Computed values

## AlTe in P63/mmc
HSE06 with spin–orbit coupling results
intrinsic Seebeck coefficient at 900 K with DOS scattering: 505 μV/K

## K3NpO4(OH)2·2H2O in P21/c
r2SCAN results
phonon cutoff frequency: 3560 1/cm
first moment of the normalized phonon density of states: 753 1/cm
Debye temperature θ_D from the average phonon frequency: 1444 K
largest frequency gap in the phonon band structure: 1244 1/cm
phonon zero-point energy E_ZP: 140.0 meV atom⁻¹
c_v at 298 K: 0.580 kJ/(kg K)

## K2FeF5 in C2/m
r2SCAN+U results
r.m.s. amplitude of vibration of potassium parallel to the a axis at 298 K: 0.114 Å
√⟨u_b²⟩ of K at 298 K: 0.133 Å
r.m.s. amplitude of thermal vibration of K along the c-axis at T = 298 K: 0.130 Å
r.m.s. amplitude of vibration of iron parallel to the a axis at 298 K: 0.094 Å
√⟨u_b²⟩ of Fe at 298 K: 0.089 Å
r.m.s. amplitude of thermal vibration of Fe along the c-axis at T = 298 K: 0.090 Å

## Sr2TbCu2GaO7 in Ima2, at 600 K
r2SCAN results
κ_lat: 1.9 W m⁻¹ K⁻¹
κ_L (isotopically pure): 1.9 W m⁻¹ K⁻¹
lattice thermal conductivity κ_L for 100 nm grains: 1.7 W m⁻¹ K⁻¹
thermal diffusivity due to phonons: 0.62 mm²/s
isochoric heat capacity per unit volume: 3.03 MJ/(m³ K)
heat-capacity-weighted anharmonic linewidth-to-frequency ratio in percent: 6.8

## CuScSi in P-62m
r2SCAN results
one-dimensional rms displacement of Sc atoms at 298 K: 0.072 Å
one-dimensional rms displacement of Cu atoms at 298 K: 0.082 Å
one-dimensional rms displacement of Si atoms at 298 K: 0.071 Å

## TmP5 in P21/m, at 600 K
r2SCAN results
ω at 50% κ_ph accumulation: 51 1/cm
ω at 90% κ_ph accumulation: 140 1/cm

## VCaF5 in C2/c
HSE06 results
high-frequency dielectric constant ε_∞: 2.13
refractive index: 1.46
birefringence magnitude: 0.044
reflectivity below the band gap: 0.035
electronic polarizability: 6.61 Å³ per formula unit

## LaSiO3F in P-62c
r2SCAN results
second-order elastic constant C11: 176 GPa
second-order elastic constant C12: 94.4 GPa
second-order elastic constant C13: 69.6 GPa
second-order elastic constant C33: 205 GPa
second-order elastic constant C44: 45.6 GPa

## PbS in P63mc
r2SCAN+rVV10 results
phonon cutoff frequency: 250 1/cm
first moment of the normalized phonon density of states: 114 1/cm
Debye temperature θ_D from the average phonon frequency: 218 K
largest frequency gap in the phonon band structure: 0 1/cm
phonon zero-point energy E_ZP: 21.2 meV atom⁻¹
c_v at 298 K: 0.202 kJ/(kg K)
expt.: PbS (Fm-3m): Debye temperature 227 K (200 K, calorimetric)

## Cd3Mg2Se5 in I-4m2
r2SCAN results
remark: signs depend on the cell's orientation
nonlinear optical coefficient d31: -15.2 pm/V

## ZrMoSi in Pnma
r2SCAN results
electrical resistivity at 300 K: 40.0 μΩ-cm

## Zn2Ag2TeO6 in C2/m
HSE06 results
high-frequency dielectric constant ε_∞: 3.72
refractive index: 1.93
birefringence magnitude: 0.050
reflectivity below the band gap: 0.101
electronic polarizability: 17.4 Å³ per formula unit

## Mo2MgO4 in Fd-3m
r2SCAN+U results
average volume per atom: 12.1 A^3/atom

## MgCa2Li4Si2N6 in C2/m, mobile electrons
r2SCAN with spin–orbit coupling results
peak relaxation-time-normalized power factor at 300 K: 12 ×10¹⁰ W/(m K² s)
peak relaxation-time-normalized power factor at 600 K: 34 ×10¹⁰ W/(m K² s)
peak relaxation-time-normalized power factor at 900 K: 56 ×10¹⁰ W/(m K² s)

## Ruddlesden-Popper Al2La2SrO7, at 300 K
r2SCAN results
third-order anharmonic force in classically sampled thermal configurations as a percent of the harmonic force: 11
four-phonon share of heat-carrying phonon scattering in per cent: 13
percentage of κ_lat carried by phonon coherences: 8

## SnSc3O in Pm-3m
r2SCAN results
remark: has imaginary modes; without LO-TO splitting
highest optical phonon frequency at Γ: 435 1/cm

## Ca2Ba2Sb2S in I4/mmm
r2SCAN+rVV10 results
remark: has imaginary modes
lowest phonon frequency ω_min (imaginary shown as negative): -46 1/cm
phonon cutoff frequency: 406 1/cm
ω_LO,max at Γ: 406 1/cm

## post-perovskite PtCaO3, at 600 K
r2SCAN results
κ_lat: 12 W m⁻¹ K⁻¹
κ_L (isotopically pure): 12 W m⁻¹ K⁻¹
lattice thermal conductivity κ_L for 100 nm grains: 9.2 W m⁻¹ K⁻¹
thermal diffusivity due to phonons: 3.7 mm²/s
isochoric heat capacity per unit volume: 3.36 MJ/(m³ K)
heat-capacity-weighted anharmonic linewidth-to-frequency ratio in percent: 1.6

## defect chalcopyrite In2ZnSe4
r2SCAN+rVV10 results
vib. free energy (50 K): 25 meV atom⁻¹
vib. free energy (100 K): 19 meV atom⁻¹
vib. free energy (200 K): -5 meV atom⁻¹
vib. free energy (298 K): -40 meV atom⁻¹
vib. free energy (600 K): -191 meV atom⁻¹
vib. free energy (1000 K): -452 meV atom⁻¹

## VSrF6 in P-1
r2SCAN+U and HSE06 results
total (electronic + ionic) dielectric constant: 12.3

## CrNdOS2 in C2/m
r2SCAN results
first moment of the normalized phonon density of states: 262 1/cm
Debye temperature θ_D from the average phonon frequency: 503 K
largest frequency gap in the phonon band structure: 25 1/cm
phonon zero-point energy E_ZP: 48.7 meV atom⁻¹
c_v at 298 K: 0.389 kJ/(kg K)

## InBiBa2S5 in Cmc21
r2SCAN results
NLO coefficient d_powder: 4.41 pm/V
maximum SHG coefficient d for parallel pump and harmonic polarizations: 6.02 pm/V
Miller's rule coefficient Δ: 0.030 pm/V

## InCu2BS4 in I-4, mobile holes (h⁺)
HSE06 with spin–orbit coupling results
Seebeck coefficient at 600 K and a carrier concentration of 1e+18 cm⁻³: 787 μV/K
Seebeck coefficient at 600 K and a carrier concentration of 1e+19 cm⁻³: 589 μV/K
Seebeck coefficient at 600 K and a carrier concentration of 1e+20 cm⁻³: 391 μV/K
Seebeck coefficient at 600 K and a carrier concentration of 1e+21 cm⁻³: 196 μV/K

## MgBa3Si2 in Ibam, at 600 K
r2SCAN results
κ_lat: 0.76 W m⁻¹ K⁻¹
κ_L (isotopically pure): 0.76 W m⁻¹ K⁻¹
lattice thermal conductivity κ_L for 100 nm grains: 0.64 W m⁻¹ K⁻¹
thermal diffusivity due to phonons: 0.64 mm²/s
isochoric heat capacity per unit volume: 1.18 MJ/(m³ K)
heat-capacity-weighted anharmonic linewidth-to-frequency ratio in percent: 5.1